Cr in Im-3m
functional: PBE
remark: doubtful
mean density of states in a window of roughly ±0.4 eV centred on EF: 0.767 states/eV per atom
direction-averaged Drude plasma frequency: 7.074 eV
direction-averaged ρλ: 5.934 10⁻¹⁶ Ω m²